Simulation summary

Nb2 O3 Re1 (space group P4/mmm), (111) facet; r2SCAN meta-GGA; surface energy γ 1.34 J/m2
C1 Lu1 (space group Fm$\bar{3}$m), (311) facet; r2SCAN meta-GGA; surface energy γ 1.21 J/m2
InGaGeAs2 (space group Imm2), (100) surface; r2SCAN+rVV10; surface energy γ 0.82 J/m2
RbBa2Al5Si3O16 (space group P1), (011) surface; r2SCAN meta-GGA (remark: may be polar); surface energy γ 1.30 J/m2
Be3 Te4 Zn1 (space group P$\bar{4}$3m), (210) facet; r2SCAN meta-GGA; surface energy γ 0.55 J/m2
ordered Li$_{2}$Mg$_{0.75}$Cd$_{0.25}$SiTe$_{4}$ (space group P$\bar{4}$), (101) facet; r2SCAN meta-GGA; surface energy γ 0.40 J/m2
F8 S1 Si1 (space group R3), (01$\bar{1}$2) facet; r2SCAN+rVV10 (remark: may be polar); surface energy γ 0.18 J/m2
B4 Ca1 Mn1 (space group P4/mmm), (201) facet; r2SCAN meta-GGA; surface energy γ 1.98 J/m2
Ba2 Ge3 O8 (space group P$\bar{3}$), (0001) facet; r2SCAN meta-GGA; surface energy γ 0.46 J/m2
Mg1 O4 Si1 Zn1 (space group R3), (21$\bar{3}$1) facet; r2SCAN meta-GGA; surface energy γ 1.19 J/m2
Cu6 Lu1 O22 Ta7 (space group R$\bar{3}$), (11$\bar{2}$0) facet; r2SCAN+U; surface energy γ 1.05 J/m2
B4 Pr1 Ru4 (space group P4$_{2}$/n), (210) facet; r2SCAN meta-GGA; surface energy γ 2.30 J/m2